hybrid DFT (HSE06) run on CuBi2MnO6 (C2/m) (remark: not the ground state) finished: largest local spin magnetic moment μ_spin = 2.763 Bohr magnetons